Simulation summary

| Crystal | Method | Remark | Standard deviation over sites of the occupied Kohn-Sham defect level, charge -1 [eV] |
|---|---|---|---|
| an O vacancy holding one H in amorphous Ga-Sn-Zn oxide (Ga:Sn:Zn = 1:2:4) | DFT (r2SCAN) | a learned potential made the glass; not checked against measurements; leaves out levels buried in the valence band; some of its traps are shallow in r2SCAN, and may ionise in a larger cell | 0.22 |